We ran GGA-PBEsol on rutile SnO2 (remark: doubtful) and found that its mean electronic relative permittivity is 4.654. Measurements on it find an electronic permittivity of 3.9 (rutile).